First-principles data

Formula & System & Functional & Remark & Result \\
\hline
(0001)-oriented β-Si3N4 surface functionalized with chlorine at 6.0 atoms/nm² and NH at 6.0 groups/nm² & reaction N-H* + RuCp2 → N-Ru(C5H5)* + CpH (RuCp2 = bis(cyclopentadienyl)ruthenium), 1.50 nm² supercell, gas pressure 10 Pa & transition-state theory on ωB97M-V//r2SCAN+rVV10 & r2SCAN+rVV10 missed its lab check on sticking probabilities; a higher saddle may lie on the way & log10(r_net / s⁻¹) per site at 150 °C, competing reactions neglected -55.3; log10(r_net / s⁻¹) per site at 250 °C, competing reactions neglected -44.6; log10(r_net / s⁻¹) per site at 350 °C, competing reactions neglected -37.4; log10(r_net / s⁻¹) per site at 450 °C, competing reactions neglected -32.1 \\
a-HfO2 (6.7 OH/nm²) & tris(methylcyclopentadienyl)yttrium adsorbed on a full inhibitor layer of aniline (bound by aniline + OH* → C6H6N* + H2O; 4.2 per nm²), less one molecule per cell,, A = 1.19 nm² per cell & ωB97M-V//r2SCAN+rVV10 & not checked against measurements; one patch of a glass that a learned potential made & non-dissociative adsorption energy (negative if bound) -1.16 eV \\
a-SiO2 (4.1 OH/nm²) & reaction O-H* + Mn(iPr-amd)2 → O-Mn(iPr-amd)* + HiPr-amd (Mn(iPr-amd)2 = bis(N,N'-diisopropylacetamidinato)manganese), 1.45 nm² supercell, gas pressure 10 Pa & transition-state theory on r2SCAN+rVV10 & this method missed its lab check on sticking probabilities; an upper limit; no saddle was found; one patch of a glass that a learned potential made; the slab has a lower form & log10(r_net / s⁻¹) per site at 150 °C, competing reactions neglected 4.1; log10(r_net / s⁻¹) per site at 250 °C, competing reactions neglected 4.1; log10(r_net / s⁻¹) per site at 350 °C, competing reactions neglected 4.1; log10(r_net / s⁻¹) per site at 450 °C, competing reactions neglected 4.0 \\
hexagonal-phase La2O3(0001) hydroxylated to 10.0 OH groups/nm² & reaction O-H* + HfCp(NMe2)3 → O-Hf(C5H5)(NMe2)2* + HNMe2 (HfCp(NMe2)3 = (cyclopentadienyl)tris(dimethylamido)hafnium), 1.20 nm² supercell, gas pressure 10 Pa & transition-state theory on HSE06-D3(BJ)//r2SCAN+rVV10 & r2SCAN+rVV10 missed its lab check on sticking probabilities; the slab has a lower form; the surface has many forms, and lower ones may exist & decadic logarithm of the reverse reaction rate constant, k in s⁻¹, at 250 °C 4.3; log10 of the reactive uptake coefficient at 250 °C 0.0 \\
amorphous TiO2 (4.1 OH/nm²) after O-H* + RuCp2 → O-Ru(C5H5)* + CpH & reaction Ru(C5H5)* + H2 → RuH(C5H5)* + H* (with that H on an atom that held the fragment), 1.46 nm² supercell, gas pressure 10 Pa & transition-state theory on HSE06-D3(BJ)//r2SCAN+rVV10 & not checked against measurements; a lower path may exist; includes a rearrangement of the surface; one patch of a glass that a learned potential made; the path runs on past a lower product; the product can fall back, so it assumes a further step that takes 1 s & log10(r_net / s⁻¹) per site at 150 °C, competing reactions neglected -15.1; log10(r_net / s⁻¹) per site at 250 °C, competing reactions neglected -14.3; log10(r_net / s⁻¹) per site at 350 °C, competing reactions neglected -13.8; log10(r_net / s⁻¹) per site at 450 °C, competing reactions neglected -13.4 \\
clean TiN(100) & bis(acetylacetonato)dicarbonylruthenium adsorbed on a full inhibitor layer of butanethiol (bound by BuSH → C4H9S* + ½ H2; 5.6 per nm²), A = 1.78 nm² per cell & r2SCAN+rVV10 & the reference layer relaxed to a lower form & minimum interatomic distance between O of the adsorbed molecule and H of the inhibitor layer 2.58 Å; Ru height of the precursor above the pristine layer's top heavy atom 4.5 Å; Bader charge of the adsorbate -0.01 e \\
bare (0001) face of ruthenium & reaction Hf(NMe2)4 → C8H23HfN4* + H* (by C-H scission; Hf(NMe2)4 = tetrakis(dimethylamido)hafnium) at a full inhibitor layer of 1,3-diisopropylimidazol-2-ylidene (bound by IiPr → C9H15N2* + ½ H2; 1.9 per nm²), A = 1.57 nm² per cell & optB88-vdW//r2SCAN+rVV10 & not checked against measurements & energy of the transition state with respect to the separated reactants 0.62 eV; activation energy from the adsorbed state 1.57 eV; ΔE_TS, inhibited minus uninhibited surface, each at its best site 3.35 eV \\
bare (110) face of copper & reaction [C5H14NSi]* + HfCl4 → Cl* + [C5H14NSi]HfCl3* at a full inhibitor layer of (dimethylamino)trimethylsilane (bound by SiMe3(NMe2) → SiC5H14N* + ½ H2; 1.9 per nm²), A = 1.08 nm² per cell & optB88-vdW//r2SCAN+rVV10 & not checked against measurements; from a constrained structure, not a true saddle; the top may be a constrained point on the way into the layer & energy of the transition state with respect to the separated reactants -0.61 eV \\
bare (110) face of tungsten & reaction WOCl4 → WOCl3* + Cl* at a full inhibitor layer of aniline (bound by aniline → C6H6N* + ½ H2; 2.7 per nm²), less one molecule per cell,, 1.48 nm² supercell, gas pressure 10 Pa & transition-state theory on r2SCAN+rVV10 & not checked against measurements; an unconfirmed saddle; the product can fall back, so it assumes a further step that takes 1 s; with estimated vibrations & log10(r_net / s⁻¹) per site at 250 °C, competing reactions neglected 1.1; log10(r_net / s⁻¹) per site at 400 °C, competing reactions neglected 0.9; log10(r_net / s⁻¹) per site at 550 °C, competing reactions neglected 0.7 \\
amorphous Al2O3 with 7.2 OH per nm² & MoO2Cl2 adsorbed on a full inhibitor layer of butylsilane (bound by SiH3(nBu) + H* → SiC4H11* + H2; 2.7 per nm²), 1.11 nm² cell & r2SCAN+rVV10 & not checked against measurements; one patch of a glass that a learned potential made; the slab has a lower form & non-dissociative adsorption energy (negative if bound) -0.76 eV \\
hydroxyl-covered wurtzite ZnO(0001) (bridging OH coverage 5.6 nm⁻²) & reaction Hf(NMe2)4 → Hf(NMe2)3* + NMe2* (Hf(NMe2)4 = tetrakis(dimethylamido)hafnium) at a full inhibitor layer of (dimethylamino)trimethylsilane (bound by SiMe3(NMe2) + H* → SiC3H9* + C2H7N; 2.8 per nm²), less one molecule per cell,, 1.44 nm² supercell, gas pressure 10 Pa & transition-state theory on r2SCAN+rVV10 & not checked against measurements; a lower path may exist; a surface atom is drawn up, over an unknown barrier; from a constrained structure, not a true saddle; other bonds change too; the polar slab has an unscreened field; the top may be a constrained point on the way into the layer; with estimated vibrations & log10(r_net / s⁻¹) per site at 150 °C, competing reactions neglected -6.9; log10(r_net / s⁻¹) per site at 250 °C, competing reactions neglected -5.2; log10(r_net / s⁻¹) per site at 350 °C, competing reactions neglected -5.6 \\
amorphous Ta2O5 surface with 4.7 OH per nm², after dissociative adsorption Mo(cht)(CO)3 → Mo(cht)(CO)2* + CO & reaction Mo(cht)(CO)2* + H2 → Mo(cht)(CO)(H2)* + CO, A = 1.27 nm² per cell & optB88-vdW//r2SCAN+rVV10 & not checked against measurements; one patch of a glass that a learned potential made; the slab has a lower form & energy change of reaction from isolated reactants to adsorbed products 1.02 eV; net reaction energy with reactants and products at infinite separation 1.51 eV; desorption energy of the gaseous by-product 0.49 eV \\